DFT results

According to HSE06 on r2SCAN+rVV10 geometries, rs-CaO (16-f.u. supercell, 2 Ca replaced with Mg) (one special quasirandom structure, stress-free) (remark: not checked against measurements) has a mixing energy relative to 0.875 rock-salt CaO + 0.125 rock-salt MgO of 89.6 meV per formula unit.